Q: What does hybrid DFT (HSE06) give for WCo3Al2 (P4/mmm, #123) (under biaxial strain of -0.75% in the (001) plane)?
A: The frequency of the lowest Γ-point optical mode (negative values denote imaginary frequencies) is 123.5 1/cm.

Task: estimate the DFT (PBEsol) result for KNa2TlBrCl3 (Pm, #6) (under biaxial strain of -1.5% in the (001) plane).
Answer: frequency of the lowest Γ-point optical mode (negative values denote imaginary frequencies) 45.58 1/cm

Task: estimate the DFT (r2SCAN) result for Mg5TaO6 (C2/m, #12) (remark: doubtful: a missing or small moment may come from starting with too little spin, or none).
Answer: frequency of the lowest Γ-point optical mode (negative values denote imaginary frequencies) 122.0 1/cm

Task: estimate the hybrid DFT (HSE06) result for VGeO4 (I-4, #82).
Answer: frequency of the lowest Γ-point optical mode (negative values denote imaginary frequencies) 131.1 1/cm

Task: estimate the DFT (r2SCAN) result for GaBP2 (P-4m2) (+0.5% uniaxial strain along [001]).
Answer: frequency of the lowest Γ-point optical mode (negative values denote imaginary frequencies) 182.6 1/cm, directionally averaged lattice thermal conductivity κ_L at 300 K 80.11 W/m-K, lattice thermal conductivity perpendicular to the c axis at 300 K 87.71 W/m-K, phonon thermal conductivity along the c-axis at 300 K 64.90 W/m-K and mean κ_lat of the monoisotopic crystal at T = 300 K 87.13 W/m-K

As measured, unstrained Ca3SiO5 (hatrurite, R3m) has a size of the birefringence of 0.006 (at 589 nm, approximate value, natural mineral). As measured, unstrained Ca3SiO5 (hexagonal, R3m) has a refractive index of 1.722 (at 589 nm, in the basal plane).
Q: What does DFT (PBEsol) give for rhombohedral Ca3SiO5 (R3m) (+0.5% uniaxial strain along [0001])?
A: The frequency of the lowest Γ-point optical mode (negative values denote imaginary frequencies) is 72.60 1/cm, the ⟨ε_∞⟩ is 3.276, the direction-averaged n(0) is 1.810 and the optical birefringence (extraordinary minus ordinary) is 0.004.

Q: What does DFT (PBEsol) give for ZnSiO3 (Amm2, #38) (lattice fixed to that of ZnGeO3)?
A: The frequency of the lowest Γ-point optical mode (negative values denote imaginary frequencies) is 138.8 1/cm.

Task: estimate the DFT (PBEsol) result for BeHg4Se5 (I-4, #82) ((001) plane strained biaxially by +2%, remaining dimensions unchanged).
Answer: frequency of the lowest Γ-point optical mode (negative values denote imaginary frequencies) 26.45 1/cm

Q: What does DFT (PBEsol) give for Sr5SeS3Te (Cm, #8)?
A: The frequency of the lowest Γ-point optical mode (negative values denote imaginary frequencies) is 64.14 1/cm, the ⟨ε_∞⟩ is 5.270 and the direction-averaged n(0) is 2.296.

Task: estimate the hybrid DFT (HSE06) result for Ca3As2P (P-62m) (-0.75% uniaxial strain along [0001]).
Answer: frequency of the lowest Γ-point optical mode (negative values denote imaginary frequencies) 92.19 1/cm

Q: What does DFT (PBEsol) give for Pd5AlGe (P4/mmm)?
A: The frequency of the lowest Γ-point optical mode (negative values denote imaginary frequencies) is 92.91 1/cm.

Q: What does PET-OMat-S (machine-learned potential) give for MgMnCo2 (P4/mmm, #123) (under biaxial strain of -0.75% in the (001) plane)?
A: The frequency of the lowest Γ-point optical mode (negative values denote imaginary frequencies) is 193.0 1/cm.